- layered CrLiO2 [R-3m, rhombohedral], P_O, 1 of 14 replaced: WC (remark: not the ground state) calculated maximum gap around the Fermi energy 0.299 eV, calculated energy gap between occupied and unoccupied states 0.000 eV
- AlIn3As4 [R3m, rhombohedral], neutral V_As (site 6 of 8), 48 atoms per supercell: r²SCAN+D3(BJ)-ATM calculated maximum gap around the Fermi energy 0.275 eV, calculated energy gap between occupied and unoccupied states 0.000 eV
- CuAlTe2, neutral Cu vacancy in a sheet, 36-atom cell: HSE06 calculated maximum gap around the Fermi energy 1.757 eV, maximum atom-resolved spin moment 0.095 Bohr magnetons
- double perovskite NbAlSr2O6: LC-ωPBE calculated maximum gap around the Fermi energy 10.07 eV, calculated energy gap between occupied and unoccupied states 10.07 eV
- Mg2SiO4 [Cmc2_1, orthorhombic], Co_Mg (4-fold site), 1 of 12 replaced: DD-RSH-CAM calculated maximum gap around the Fermi energy 8.500 eV, calculated energy gap between occupied and unoccupied states 8.500 eV, total magnetization of the cell 3 Bohr magnetons, maximum atom-resolved spin moment 2.785 Bohr magnetons [experiment: undoped Mg2SiO4 (forsterite, Pnma): band gap 8.8 eV]
- wurtzite-stannite HgCu2SiSe4, Bi_Cu, 1 of 8 replaced: HSEsol+SOC calculated maximum gap around the Fermi energy 0.610 eV, calculated energy gap between occupied and unoccupied states 0.379 eV
- BaCuSbSe3 [P-1], Cd substituting for Sb, 1 in 6: HSE06 calculated maximum gap around the Fermi energy 1.345 eV, calculated energy gap between occupied and unoccupied states 0.000 eV
- sphalerite-type CdSe: HSE06 calculated maximum gap around the Fermi energy 1.470 eV, calculated energy gap between occupied and unoccupied states 1.470 eV [experiment: band gap 1.67 eV (zincblende)]
- GaIn7Se8 [P3m1, trigonal], neutral Ga_i, 48 atoms per supercell: HSE06+D3(BJ) calculated maximum gap around the Fermi energy 0.893 eV, calculated energy gap between occupied and unoccupied states 0.000 eV
- CrLaP2O8 [P-3, trigonal], neutral H_i, 36 atoms per supercell: WC (remark: doubtful) calculated maximum gap around the Fermi energy 1.198 eV
- Zn3HgSe3Te [P3m1, trigonal], neutral V_Se (site 3 of 3), 32 atoms per supercell: HSE06 calculated maximum gap around the Fermi energy 0.462 eV, calculated energy gap between occupied and unoccupied states 0.462 eV
- LiNaK2Te2 [P-4m2, tetragonal], neutral Li_Na, 48 atoms per supercell: HSE06 calculated maximum gap around the Fermi energy 3.023 eV, calculated energy gap between occupied and unoccupied states 3.023 eV